Calculated properties

| compound | symmetry | system | method | remark | result |
|---|---|---|---|---|---|
| Ni3Al | Pm-3m | P trapped at a vacancy of Al, P next to 12 Ni | RPBE on rescaled r2SCAN geometries | not checked against measurements; run without spin, though r2SCAN would give the crystal moments | Eb of interstitial P to the vacancy (no ZPE, Eb > 0 for attraction) 3.15 eV; zero-point-corrected vacancy binding energy E_bind of interstitial P (ZPE from r2SCAN, positive when binding is favorable) 3.21 eV |
| Ge-doped t-Hf0.75Zr0.25O2 (P42/nmc, 6.25% Ge on cation sites) | - | fully relaxed, single Hf23Zr7Ge2O64 SQS | DFT-PBEsol | the same calculation in r2SCAN+rVV10 missed its lab check | ΔE vs. Pca2_1 12.0 meV per formula unit |
| *RuF5 → *RuF4 + *F on Ru(0001) predosed with aluminum to 13.8 atoms nm⁻² | - | A = 1.02 nm² | RPBE//rev-vdW-DF2 | an adsorbed state may be short-lived; it may split as it lands; further bonds break past the saddle | reaction barrier measured from the adsorbed reactant 0.02 eV |
| single La atom inserted into an amorphous SiN:H network with 20 at.% H | - | defect charge +1, ensemble average over cells | PBEsol on r2SCAN geometries | not checked against measurements; the glass is a bond-switching model; a lower path may be missing; the guest binds to a flaw of the glass in some cells | migration barrier over 10 Å from the lowest-energy site 4.31 eV |
| hydroxylated α-Al2O3(1-102) substrate with 4.1 × 10¹⁴ terminal and 4.1 × 10¹⁴ bridging OH groups per cm² | - | Al atom (in C2H6Al; bonded to 2 C, and to 2 O of the surface) of reacted AlMe3 (split into C2H6Al (on Al and O) and CH3 (on Al)), adsorbed at an areal density of 0.82/nm² | HSE06 ΔSCF on r2SCAN+rVV10 geometries | not checked against measurements; other products may be lower | Al 2p3/2 BE shift from Al bound to 3 C in gas-phase TMA -0.26 eV |
| amorphous mixed oxide of indium, gallium and zinc in the atomic proportions 1:1:2 | - | O atom (bonded to 1 In, 1 Ga and 1 Zn; 2.00 Å from the defect) at interstitial H (charge +1; as a hydroxyl; nearest metals Ga at 2.5 Å, In at 2.6 Å, In at 2.7 Å, Ga at 2.9 Å and Zn at 3.0 Å) | DFT-r2SCAN | such values missed their lab check; a learned potential made the glass; the sign means little, as η is near 1 | electric quadrupole coupling constant C_Q of the O-17 nucleus 4.65 MHz; quadrupole asymmetry parameter η 0.91 |
| bare Ge(100), with buckled dimers (p(2×2)) | - | C atom (bonded to 3 H and N; one of 6 alike) of intact adsorbed SiH(NMe2)3, coverage 0.78 per nm² | PBEsol ΔSCF on r2SCAN+rVV10 geometries | not checked against measurements | C 1s core-level shift relative to C bonded to 3 H and N in gas-phase SiH(NMe2)3 0.89 eV |
| Si-I | - | Sn–N complex (Sn_Si–N_i), M_tot = 1 μ_B at q = 0, M_tot = 0 μ_B at q = -1, metastable state at q = 0 | DFT-r2SCAN | such barriers missed their lab check, and real ones can be far lower | classical electron-capture energy barrier from the crossing of the configuration-coordinate curves, initial charge 0 0.04 eV; ΔEb for e⁻ capture (Marcus), initial charge state 0 0.04 eV; Marcus activation energy for hole capture by the defect in charge state -1 0.57 eV |
| Pca2_1 Hf0.5Zr0.5O2(111) ferroelectric capacitor with Pt(111) electrodes under short-circuit boundary conditions | - | 6 cation planes thick, ordered alloy, fcc Pt strained to fit the film, abrupt single-domain model, polarization counted from cubic fluorite, with 1/2 O removed and 1/2 N added for each outermost cation at its top interface, polarized away from the top interface | PBEsol with a finer k-mesh on r2SCAN+rVV10 geometries | not checked against measurements; an energy is sensitive to the k-mesh; an electrode reconstructed in the reference capacitor; includes any change in the interface's reconstruction | energy change from the stoichiometric interface (relative to O2 and N2 at 0 K, uncorrected) 2.76 eV per O replaced |
| surface-bound NH2 on aluminum-terminated Ni2Al3(10-11) | - | - | r2SCAN+rVV10//rev-vdW-DF2 | the same calculation in rev-vdW-DF2 missed its lab check | ΔE_form (ref. NH3(g) and H2(g)) -1.74 eV |
| Cl-adsorbed β-Si3N4(0001) (rearranged, initially bare, 9.3 atoms/nm²) | - | cell area 1.50 nm² | r2SCAN+rVV10 | a rebuilt layer, which a real surface needn't reach; from a provisional projection | mean ICOHP per Cl–Si bond, added Cl with 1 Si neighbours -7.87 eV; average covalent bond order ICOBI between Cl and Si for newly added Cl bonded to 1 Si 0.89 |
| H-modified TiN(100) (11.2 H nm⁻² added to the bare surface) | - | recoil ejection of TiH from the surface, 8.857 eV recoil of TiH as a whole along the outward surface normal, with 4 Ti-N and 1 Ti-H bonds to the surface and Ti 2.67 Å below the highest atom, 0.71 nm² cell, 0 K, single trajectory | r2SCAN molecular dynamics | - | height gain of the TiH after 107.63 fs 3.52 Å; height gain of the TiH after 139.13 fs 4.01 Å; height gain of the TiH after 176.63 fs 4.52 Å; height gain of the TiH after 218.63 fs 5.02 Å |